Calculated properties

When H2O adsorbed on a full inhibitor layer of N,N-dimethylaniline (bound by PhNMe2 → C8H10N* + ½ H2; 1.9 per nm²) on clean Ru(0001) (1.57 nm² surface unit cell) is calculated with transition-state theory on r2SCAN+rVV10 (remark: this method missed its lab check on layers' densities and losses), the Arrhenius activation energy of molecular desorption (250 °C) is 0.38 eV, the log10 of the prefactor of molecular desorption in s⁻¹ (250 °C) is 14.5, the log10 of the rate constant of molecular desorption in s⁻¹ (150 °C) is 10.0, the log10 of the rate constant of molecular desorption in s⁻¹ (250 °C) is 10.9, the log10 of the rate constant of molecular desorption in s⁻¹ (350 °C) is 11.4 and the log10 of the rate constant of molecular desorption in s⁻¹ (450 °C) is 11.8. When the reaction [C7H5O2]* + HfCl4 → Cl* + [C7H5O2]HfCl3* at a full inhibitor layer of benzoic acid (bound by PhCOOH → C7H5O2* + ½ H2; 5.4 per nm²) on bare Cu(111) (1.48 nm² cell, gas at 10 Pa) is calculated with transition-state theory on r2SCAN+rVV10 (remark: not checked against measurements; an inhibitor lifts off the surface, over an unknown barrier; from a constrained structure, not a true saddle; includes a rearrangement of the surface; the top may be a constrained point on the way into the layer; with estimated vibrations), the Arrhenius activation energy of the reaction from the adsorbed state (250 °C) is 1.78 eV, the log10 of the prefactor of the reaction from the adsorbed state in s⁻¹ (250 °C) is 14.0, the log10 of the rate constant of the reaction from the adsorbed state in s⁻¹ (250 °C) is -3.2 and the log10 of the reaction probability per collision (250 °C) is -17.0. When the reaction O-H* + HfCl4 → O-HfCl3* + HCl at a full inhibitor layer of ethanol (bound by EtOH + OH* → C2H5O* + H2O; 3.4 per nm²), less one molecule per cell, on amorphous MoO3 with an OH density of 4.1 nm⁻², as a model of native Mo oxide (A = 1.46 nm², P = 10 Pa) is calculated with transition-state theory on r2SCAN+rVV10 (remark: not checked against measurements; from a constrained structure, not a true saddle; one patch of a glass that a learned potential made; the products lie above the transition state; with estimated vibrations), the log10 of the net rate per site in s⁻¹, ignoring competing reactions (150 °C) is -2.5, the log10 of the net rate per site in s⁻¹, ignoring competing reactions (250 °C) is 1.1 and the log10 of the net rate per site in s⁻¹, ignoring competing reactions (350 °C) is 3.0. When the reaction MoO2(acac)* + H2 → MoHO(OH)(acac)* on Cu2O(100) with 5.6 bridging OH per nm² (a model of copper's native oxide), carrying the product of O-H* + MoO2(acac)2 → O-MoO2(acac)* + Hacac (1.43 nm² surface unit cell) is calculated with r2SCAN+rVV10 (remark: not checked against measurements; the precursor's own reaction is doubtful), the activation barrier (from the adsorbed state) is 1.29 eV, the transition-state energy (relative to the separated reactants) is 1.17 eV and the reaction energy (from the separated reactants to the adsorbed products) is 0.25 eV. We ran transition-state theory on rev-vdW-DF2//r2SCAN+rVV10 on tricarbonyl(trimethylenemethane)ruthenium adsorbed on a full inhibitor layer of 1,3-dimethylimidazol-2-ylidene (bound by IMe → C5H7N2* + ½ H2; 3.4 per nm²) on clean TiN(100) surface (A = 1.78 nm², P = 10 Pa) (remark: not checked against measurements; its electronic state is in doubt; with estimated vibrations) and found that its log10 of the equilibrium fractional coverage by the intact molecule, ignoring reactions (250 °C) is -8.8. We ran optB88-vdW//r2SCAN+rVV10 on the reaction Hf(NMe2)4 → Hf(NMe2)3* + NMe2* (Hf(NMe2)4 = tetrakis(dimethylamido)hafnium) on bare β-Mo2N(001) (1.44 nm² surface unit cell) (remark: not checked against measurements; its electronic state is in doubt; r2SCAN+rVV10's magnetism here may be an artefact; the slab has a lower form) and found that its reaction energy (from the separated reactants to the adsorbed products) is -3.12 eV. We ran transition-state theory on rev-vdW-DF2//r2SCAN+rVV10 on bis(cyclopentadienyl)dimethylhafnium adsorbed on clean Mo(110) (1.12 nm² surface unit cell) (remark: this method missed its lab check on desorption; the adsorbed molecule has a nearly broken bond) and found that its Arrhenius activation energy of molecular desorption (250 °C) is 1.97 eV, its log10 of the rate constant of molecular desorption in s⁻¹ (150 °C) is -3.8, its log10 of the rate constant of molecular desorption in s⁻¹ (250 °C) is 0.7, its log10 of the rate constant of molecular desorption in s⁻¹ (350 °C) is 3.7 and its log10 of the rate constant of molecular desorption in s⁻¹ (450 °C) is 5.9. When the reaction Ru(EtCp)2 → C14H17Ru* + H* (by C-H scission; Ru(EtCp)2 = bis(ethylcyclopentadienyl)ruthenium) on bare TiC(100) (1.21 nm² cell) is calculated with optB88-vdW//r2SCAN+rVV10 (remark: not checked against measurements), the reaction energy (from the separated reactants to the adsorbed products) is -0.25 eV. When MoF6 adsorbed on clean amorphous HfO2 (1.19 nm² surface unit cell) is calculated with transition-state theory on ωB97M-V//r2SCAN+rVV10 (remark: not checked against measurements; a lower, reacted state exists; includes a rearrangement of the surface; one patch of a glass that a learned potential made), the Arrhenius activation energy of molecular desorption (250 °C) is 3.01 eV, the log10 of the rate constant of molecular desorption in s⁻¹ (150 °C) is -18.1, the log10 of the rate constant of molecular desorption in s⁻¹ (250 °C) is -11.3, the log10 of the rate constant of molecular desorption in s⁻¹ (350 °C) is -6.6 and the log10 of the rate constant of molecular desorption in s⁻¹ (450 °C) is -3.3. We ran r2SCAN+rVV10 on the reaction HfCl4 → HfCl3* + Cl* at a full inhibitor layer of butanethiol (bound by BuSH → C4H9S* + H*; 3.6 per nm²) on bare CoSi2(111) slab with a Si-Co-Si top trilayer (1.10 nm² surface unit cell) (remark: not checked against measurements) and found that its reaction energy (from the separated reactants to the adsorbed products) is 0.14 eV. We ran rev-vdW-DF2//r2SCAN+rVV10 on the reaction Ru(EtCp)2 → C14H17Ru* + H* (by C-H scission; Ru(EtCp)2 = bis(ethylcyclopentadienyl)ruthenium) on clean Ta(110) (1.23 nm² surface unit cell) (remark: not checked against measurements) and found that its reaction energy (from the separated reactants to the adsorbed products) is -4.07 eV. We ran optB88-vdW//r2SCAN+rVV10 on the reaction O-H* + Co(iPr-amd)2 → O-Co(iPr-amd)* + HiPr-amd (Co(iPr-amd)2 = bis(N,N'-diisopropylacetamidinato)cobalt) at a full inhibitor layer of (dimethylamino)trimethylsilane (bound by SiMe3(NMe2) + H* → SiC3H9* + C2H7N; 0.7 per nm²) on methylated a-SiO2 slab modeling SiOCH, bearing 2.8 Si-CH3 groups and 1.4 OH groups per nm² (1.45 nm² surface unit cell) (remark: not checked against measurements; its electronic state is in doubt; one patch of a glass that a learned potential made; the slab may have a lower form) and found that its reaction energy (from the separated reactants to the adsorbed products) is -1.40 eV. We ran ωB97M-V//r2SCAN+rVV10 on the reaction N-H* + HfCp(NMe2)3 → N-Hf(C5H5)(NMe2)2* + HNMe2 (HfCp(NMe2)3 = (cyclopentadienyl)tris(dimethylamido)hafnium) on amorphous Si3N4 with surface densities of 4.3 NH2 and 4.3 NH per nm² (1.16 nm² surface unit cell) (remark: r2SCAN+rVV10 missed its lab check on barriers; a lower, reacted state exists; its edge-sharing tetrahedra may be unusually reactive; one patch of a glass that a learned potential made; the slab has a lower form) and found that its activation barrier (from the adsorbed state) is 0.67 eV. When HfCl4 adsorbed on a full inhibitor layer of aniline (bound by aniline → aniline*; 0.9 per nm²) on amorphous Al2O3 with a surface F density of 7.2 nm⁻² (1.11 nm² surface unit cell) is calculated with transition-state theory on rev-vdW-DF2//r2SCAN+rVV10 (remark: not checked against measurements; one patch of a glass that a learned potential made; the slab has a lower form; with estimated vibrations), the Arrhenius activation energy of molecular desorption (250 °C) is 1.04 eV, the log10 of the rate constant of molecular desorption in s⁻¹ (150 °C) is 5.8, the log10 of the rate constant of molecular desorption in s⁻¹ (250 °C) is 8.1 and the log10 of the rate constant of molecular desorption in s⁻¹ (350 °C) is 9.7. We ran transition-state theory on r2SCAN+rVV10 on the reaction C2H5O* + H2 → EtOH + H* at a full inhibitor layer of ethanol (bound by EtOH + OH* → C2H5O* + H2O; 5.7 per nm²) on wz-CoO(0001) with 5.7 bridging OH nm⁻², as a model of the native oxide on cobalt (A = 1.40 nm², P = 10 Pa) (remark: this method missed its lab check on layers' densities and losses; the reference surface relaxed to a lower form) and found that its log10 of the reverse rate constant in s⁻¹ (250 °C) is 10.8, its Arrhenius activation energy of desorption of the gaseous product (250 °C) is 0.89 eV, its log10 of the prefactor of desorption of the gaseous product in s⁻¹ (250 °C) is 17.7, its log10 of the rate constant of desorption of the gaseous product in s⁻¹ (250 °C) is 9.2 and its log10 of the reaction probability per collision (250 °C) is -9.6. We ran optB88-vdW//r2SCAN+rVV10 on the reaction RuCp2 → Ru(C5H5)* + C5H5* (RuCp2 = bis(cyclopentadienyl)ruthenium) on bare Co(0001) (0.84 nm² cell) (remark: r2SCAN+rVV10 missed its lab check on barriers; a higher saddle may lie on the way; crowded by its periodic images) and found that its transition-state energy (relative to the separated reactants) is -0.44 eV. When the reaction [C4H9S]* + Hf(MeCp)2Me(OMe) → Me* + [C4H9S]Hf(MeCp)2(OMe) (Hf(MeCp)2Me(OMe) = methoxo(methyl)bis(methylcyclopentadienyl)hafnium) at a full inhibitor layer of butanethiol (bound by BuSH → C4H9S* + ½ H2; 6.1 per nm²) on clean W(110) (A = 1.48 nm², P = 10 Pa) is calculated with transition-state theory on r2SCAN+rVV10 (remark: not checked against measurements; an inhibitor lifts off the surface, over an unknown barrier; from a constrained structure, not a true saddle; the final products' energy is unknown; with estimated vibrations), the log10 of the net rate per site in s⁻¹, ignoring competing reactions (150 °C) is -101.4, the log10 of the net rate per site in s⁻¹, ignoring competing reactions (250 °C) is -83.0 and the log10 of the net rate per site in s⁻¹, ignoring competing reactions (350 °C) is -70.5. When the reaction MoO2Cl2 → MoO2Cl* + Cl* at a full inhibitor layer of (dimethylamino)trimethylsilane (bound by SiMe3(NMe2) → SiC5H14N* + ½ H2; 2.0 per nm²), less one molecule per cell, on clean Rh(111) (A = 0.99 nm², P = 10 Pa) is calculated with transition-state theory on r2SCAN+rVV10 (remark: not checked against measurements; an upper limit; r2SCAN+rVV10's magnetism here may be an artefact; with estimated vibrations), the log10 of the reaction probability per collision (400 °C) is 0.0. When the initial uptake of bis(cyclopentadienyl)ruthenium with no inhibitor on bare Ru(0001) versus α-cristobalite SiO2(101) with 4.9 single silanols per nm² (precursor partial pressure 10 Pa) is calculated with transition-state theory on r2SCAN+rVV10 (no better than guessing on published processes) (remark: this method missed its lab check on sticking probabilities; first steps on ideal surfaces, not a film's selectivity; this approach missed its lab check on selectivity; uptake on Ru(0001) may be too high), the log10 of the uptake rate on Ru(0001) over that on hydroxylated cristobalite (250 °C) is 20.2 and the log10 of the uptake rate on Ru(0001) over that on hydroxylated cristobalite (350 °C) is 16.8. We ran HSE06-D3(BJ)//r2SCAN+rVV10 on the reaction MoO2Cl2 → MoO2Cl* + Cl* at a full inhibitor layer of butanethiol (bound by BuSH + OH* → C4H9S* + H2O; 5.8 per nm²) on hydroxylated hexagonal La2O3(0001), with 10.0 OH per nm² (1.20 nm² cell) (remark: not checked against measurements; from a constrained structure, not a true saddle; the slab has a lower form; the surface has many forms, and lower ones may exist) and found that its transition-state energy (relative to the separated reactants) is 1.05 eV, its activation barrier (from the adsorbed state) is 1.39 eV and its shift of the transition-state energy by the inhibitor (inhibited less uninhibited surface, each at its best site) is 4.27 eV. When the reaction O-H* + RuCp2 → O-Ru(C5H5)* + CpH (RuCp2 = bis(cyclopentadienyl)ruthenium) on a-Si2N2O (NH2: 1.7 nm⁻², OH: 3.4 nm⁻², NH: 3.4 nm⁻²) (1.18 nm² surface unit cell) is calculated with HSE06-D3(BJ)//r2SCAN+rVV10 (remark: r2SCAN+rVV10 missed its lab check on barriers; its edge-sharing tetrahedra may be unusually reactive; one patch of a glass that a learned potential made; the slab has a lower form), the activation barrier (from the adsorbed state) is 2.50 eV and the transition-state energy (relative to the separated reactants) is 1.65 eV.